NaOsAlH6 (F-43m); r²SCAN+rVV10; crystallographic density D_x: 5.89 g/cc; energy relative to competing phases: 87 meV atom⁻¹; cohesive energy of the solid: 3.21 eV per atom